Calculated properties

TASK run on H_i near a-SiO₂ on β-Ga₂O₃(-201), 5.2 Å into the β-Ga2O3 from interface 2, bonded to 1 O at charge +1, bonded to 2 Ga at charge -1 (remark: one site in one model; a metastable level in HSE06; the H stays a proton, with its electrons on the stack's own atoms; the same calculation in HSE06 missed its lab check) finished: defect transition energy (+1/0) measured upward from the top of the β-Ga₂O₃ valence band = 4.17 eV, defect transition energy (0/-1) measured upward from the top of the β-Ga₂O₃ valence band = 2.36 eV